Simulation summary

DFT-r2SCAN run on PdRh2(0001) surface (P-3m1, trigonal), slab thickness = 19.8 Å finished: mean distance to the nearest neighbour = 2.681 Å, distance between the film's outermost nuclei = 17.64 Å, shortest distance between two atoms = 2.649 Å
vdW-DF3-opt2 run on ordered Sn0.25Si0.25Ge0.5 (Pm, monoclinic), neutral Ge_Sn defect (next to 3 Ge and 1 Sn), 32-atom supercell, referenced to the pure elements (remark: doubtful: it includes the strain energy of another functional's geometry) finished: defect formation energy = -0.2 eV
TASK run on HgZnS2 (Pmc21) finished: hole mass (harmonic mean over directions) = 0.432 m_e
DFT-r2SCAN run on Pd12W (Im-3, cubic) finished: calculated band gap = 0.0 eV